Computed values

Formula; Space group; Case; Theory; Result
cubic SrTiO3; Pm-3m; Ba on Sr's site; r2SCAN; Q_Bader(Ba), q = 0 1.55 e
ordered Ga₀.₈₇₅Al₀.₁₂₅As; F4̄3m, no. 216; Ba dopant on an Al site, ordered alloy; r2SCAN; "Q_Bader(Ba), q = +1 1.27 e; Q_Bader(Ba), q = -1 1.27 e"